Q: What does r²SCAN give for the point defect Rh_Ti in ilmenite nickel titanate in #148 (1 in 8) (remark: not the ground state)?
A: The lattice constant a is 5.013 Å, the lattice constant c is 13.75 Å, the mean distance from the doped site to its 6 nearest neighbours is 2.025 Å and the change in volume per atom is -0.276 %.

Task: estimate the HSE result for the (001) Nb₃N surface in #62 (8.1 Å film).
Answer: calculated band gap 0.00 eV